Calculated properties

1. zinc-blende gallium monophosphide, point defect Pb_Ga: HSE06 distance between Pb and its nearest neighbor P in the +1 charge state 2.54 Å, off-center displacement of Pb (charge state +1) 0.06 Å, distance between Pb and its nearest neighbor P in the 0 charge state 2.60 Å, off-center displacement of Pb (charge state 0) 0.05 Å, distance between Pb and its nearest neighbor P in the -1 charge state 2.66 Å, off-center displacement of Pb (charge state -1) 0.59 Å